Calculated properties

Calculations on HfTi3N2 (Amm2) (elements: metals) with DFT-r2SCAN yield a minimum anti-site pair energy of 0.01 eV.

Calculations on InSe3Y (Cmc2_1) (elements: metals) with HSE06+D3 yield a minimum anti-site pair energy of 1.05 eV.